Computed values

| Compound | Symmetry | Theory | ρ_calc [g/cm³] | Energy above the convex hull of competing phases [meV atom⁻¹] | Atomisation energy per atom [eV atom⁻¹] | D(EF) [per eV per atom] |
|---|---|---|---|---|---|---|
| Sr-Zn-Sn compound Sr2Zn3Sn6 | No. 63 | r2SCAN meta-GGA | 6.30 | 13 | 2.82 | 0.24 |